Crystal & Space group & Theory & Largest atomic spin magnetic moment [Bohr magnetons] \\
\hline
monoclinic Ni2 O4 Zr1 & C2/c, monoclinic & r2SCAN meta-GGA & 1.670 \\